Computed values

orthorhombic Ca2LiAuIn4 (Amm2, #38), on the lattice of Sr2LiAuIn4 / HSEsol+SOC / density of states within about 0.2 eV of the Fermi level 0.292 states/eV per atom
orthorhombic W2Co (Cmcm, #63) / PBEsol / density of states within about 0.2 eV of the Fermi level 0.636 states/eV per atom
tetragonal Pb2FeMoO6 (P4/mmm, #123) / r²SCAN (remark: doubtful) / density of states within about 0.2 eV of the Fermi level 0.194 states/eV per atom / spin polarisation near the Fermi level -93.64 % / largest spin moment on one atom 4.028 μB
orthorhombic TiTa2Mo (Immm, #71) / rMS-RPBEl / density of states within about 0.2 eV of the Fermi level 1.108 states/eV per atom / mean Fermi velocity 3.991 10⁵ m/s
Pt2GaSi (P21/m) / r²SCAN / density of states within about 0.2 eV of the Fermi level 0.218 states/eV per atom
Mg2PdH4 (I4/mmm) / rSCAN / density of states within about 0.2 eV of the Fermi level 0.108 states/eV per atom
Heusler MnPd2In, +1% biaxial strain in the (001) plane / PBEsol+SOC / density of states within about 0.2 eV of the Fermi level 0.482 states/eV per atom / largest spin moment on one atom 3.862 μB / largest orbital moment on one atom, in size 0.011 μB; vs measured: unstrained MnPd2In (cubic, Fm-3m): ordered moment = 4.3 μB (for Mn, 4.2 K)
Sc2Ti2BiSb (I4mm) / LDA / density of states within about 0.2 eV of the Fermi level 1.110 states/eV per atom
tetragonal Ba2Cu4Sn3Bi (P-4m2, #115), +1% biaxial strain in the (100) plane / PBEsol (remark: doubtful) / density of states within about 0.2 eV of the Fermi level 0.534 states/eV per atom
tetragonal MgRh5P (P4/mmm, #123) / PBEsol / density of states within about 0.2 eV of the Fermi level 0.829 states/eV per atom
tetragonal Sr2Pd3CuBi4 (P-4m2, #115), -2.4% uniaxial strain along [100] / LAK / density of states within about 0.2 eV of the Fermi level 0.434 states/eV per atom
tetragonal Zr2MoSi2 (P4/mbm, #127) / PBEsol / density of states within about 0.2 eV of the Fermi level 0.360 states/eV per atom / shear modulus (Hill average) 114.7 GPa / Young's modulus (Hill average) 282.5 GPa / elastic constant C11 321.1 GPa / elastic constant C12 122.2 GPa / elastic constant C13 110.3 GPa